clean GaN(11-20), reaction H2O(g) → OH* + H* (dissociative adsorption; OH goes to the Ga atom and H to the N atom) at two bonded surface atoms (bare Ga and bare N), 1.14 nm² cell by r2SCAN+rVV10 → O-Ga bond length of the newly formed bond in the product 1.80 angstrom, H-N bond length of the newly formed bond in the product 1.02 angstrom